DFT results

YbAl2 in Fd-3m, Ni substituting for Al, 1 in 16
functional: DFT-r2SCAN
lattice constant a: 7.773 angstrom
average distance from the dopant site to its 6 nearest neighbors: 2.612 angstrom
lattice volume change on a per-atom basis: -1.972 %

InTi4N3 in P6_3/mmc, #194, substitutional O on the N site (site 1 of 2), 16.7% O substitution
functional: DFT-r2SCAN
lattice constant a: 3.027 angstrom
lattice parameter c: 23.94 angstrom
average distance from the dopant site to its 6 nearest neighbors: 2.211 angstrom
lattice volume change on a per-atom basis: 0.516 %

chalcopyrite silver indium selenide, substitutional Hg on the In site, 1/10 substitution
functional: DFT-r2SCAN
lattice constant a: 6.132 angstrom
lattice parameter c: 11.92 angstrom
average distance from the dopant site to its 4 nearest neighbors: 2.662 angstrom
lattice volume change on a per-atom basis: -0.219 %

orthorhombic palladium monosilicide, substitutional In on the Si site, 1/16 substitution
functional: DFT-r2SCAN
remark: doubtful: the k-mesh, or the interpolation on it, may be too coarse
lattice constant a: 5.635 angstrom
length of lattice vector b: 3.448 angstrom
lattice parameter c: 6.185 angstrom

Pd12Hf3Ca in P4/mmm, #123, substitutional Zr on the Hf site (site 1 of 2), 1/6 substitution
functional: DFT-r2SCAN
lattice constant a: 4.002 angstrom
lattice parameter c: 16.10 angstrom
average distance from the dopant site to its 12 nearest neighbors: 2.820 angstrom
lattice volume change on a per-atom basis: 0.179 %

wolframite-type indium vanadate, substitutional Te on the vanadium site, 1/4 substitution
functional: DFT-r2SCAN
lattice constant a: 4.745 angstrom
length of lattice vector b: 5.673 angstrom
lattice parameter c: 5.038 angstrom
average distance from the dopant site to its 6 nearest neighbors: 1.926 angstrom
lattice volume change on a per-atom basis: 2.813 %

IrRb3O4 in I4/mmm, #139, substitutional Cl on the O site, 6.25% Cl substitution
functional: DFT-r2SCAN
lattice constant a: 6.663 angstrom
lattice parameter c: 7.491 angstrom
average distance from the dopant site to its nearest neighbor: 2.481 angstrom
lattice volume change on a per-atom basis: 4.731 %

Heusler AlCo2Ti, substitutional Sn on the Al site, 1/8 substitution
functional: DFT-r2SCAN
lattice constant a: 5.834 angstrom
average distance from the dopant site to its 8 nearest neighbors: 2.588 angstrom
lattice volume change on a per-atom basis: 1.827 %

hexagonal magnesium diboride, substitutional P on the B site, 1/48 substitution
functional: DFT-r2SCAN
lattice constant a: 3.082 angstrom
lattice parameter c: 3.527 angstrom
average distance from the dopant site to its 3 nearest neighbors: 1.913 angstrom
lattice volume change on a per-atom basis: 1.373 %

Pb6Se5 in C2/m, #12
functional: DFT-r2SCAN
lattice constant a: 7.424 angstrom
length of lattice vector b: 12.85 angstrom
lattice parameter c: 7.474 angstrom

Na2ThAg2Se4 in C2/m, Pb substituting for Na, 1 in 8
functional: DFT-r2SCAN
lattice constant a: 15.49 angstrom
length of lattice vector b: 4.245 angstrom
lattice parameter c: 7.860 angstrom
average distance from the dopant site to its 6 nearest neighbors: 3.175 angstrom
lattice volume change on a per-atom basis: 0.535 %

spinel nickel germanate, substitutional Be on the Ni site, 1/8 substitution
functional: DFT-r2SCAN
lattice constant a: 8.171 angstrom
average distance from the dopant site to its 6 nearest neighbors: 1.978 angstrom
lattice volume change on a per-atom basis: -1.878 %

Ga5InP5As in Cm, #8
functional: DFT-r2SCAN
lattice constant a: 13.21 angstrom
length of lattice vector b: 3.915 angstrom
lattice parameter c: 11.18 angstrom

kesterite Cu2ZnSnSe4 in I-4, Ir substituting for Sn, 12.5% Ir
functional: DFT-r2SCAN
lattice constant a: 5.677 angstrom
lattice parameter c: 11.37 angstrom
average distance from the dopant site to its 4 nearest neighbors: 2.394 angstrom
lattice volume change on a per-atom basis: -0.925 %

NbTi2B4 in Immm, #71
functional: DFT-r2SCAN
lattice constant a: 3.062 angstrom
length of lattice vector b: 3.285 angstrom
lattice parameter c: 13.82 angstrom

LiLa2FeO6 in R-3, Bi substituting for Fe, 1 in 4
functional: DFT-r2SCAN
remark: not the ground state
lattice constant a: 5.534 angstrom
lattice parameter c: 13.32 angstrom
average distance from the dopant site to its 6 nearest neighbors: 2.062 angstrom
lattice volume change on a per-atom basis: 5.030 %

Ga2CuAg2 in I4mm, #107
functional: DFT-r2SCAN
lattice constant a: 3.373 angstrom
lattice parameter c: 13.86 angstrom
crystal density: 8.825 g/cm3
mean distance to the closest neighbouring atom: 2.615 angstrom
average bond length from Ag to its 10 closest atoms: 2.802 angstrom

In3Sb2 in P-3m1
functional: DFT-r2SCAN
lattice constant a: 4.916 angstrom
lattice parameter c: 7.431 angstrom
crystal density: 6.278 g/cm3
mean distance to the closest neighbouring atom: 3.054 angstrom
minimum interatomic distance: 2.988 angstrom

Al2Ga3Sb5 in C2, #5, substitutional Ge on the Al site, 1/8 substitution
functional: DFT-r2SCAN
lattice constant a: 13.78 angstrom
length of lattice vector b: 6.171 angstrom
lattice parameter c: 9.745 angstrom
average distance from the dopant site to its 4 nearest neighbors: 2.714 angstrom
lattice volume change on a per-atom basis: 0.728 %

ZnHgMgTe3 in Cm, #8, substitutional Cu on the Hg site, 1/6 substitution
functional: DFT-r2SCAN
lattice constant a: 14.88 angstrom
length of lattice vector b: 4.446 angstrom
lattice parameter c: 6.400 angstrom
average distance from the dopant site to its 4 nearest neighbors: 2.602 angstrom
lattice volume change on a per-atom basis: -1.898 %

ZnCuPdCa in R3m, #160
functional: DFT-r2SCAN
lattice constant a: 4.288 angstrom
lattice parameter c: 14.68 angstrom

cubic Rh2CuO4, substitutional Se on the O site, 1/16 substitution
functional: DFT-r2SCAN
lattice constant a: 8.617 angstrom
average distance from the dopant site to its 4 nearest neighbors: 2.309 angstrom
lattice volume change on a per-atom basis: 3.925 %

Cd6S4SeTe in P1, Zn substituting for Cd (next to 3 S and 1 Se), 1 in 24
functional: DFT-r2SCAN
lattice constant a: 4.252 angstrom
length of lattice vector b: 7.347 angstrom
lattice parameter c: 11.25 angstrom
average distance from the dopant site to its 4 nearest neighbors: 2.428 angstrom
lattice volume change on a per-atom basis: -1.003 %

CuNiCoSi in F-43m, #216, substitutional Mn on the Co site, 1/8 substitution
functional: DFT-PBEsol
lattice constant a: 5.530 angstrom
average distance from the dopant site to its 8 nearest neighbors: 2.399 angstrom
lattice volume change on a per-atom basis: 0.223 %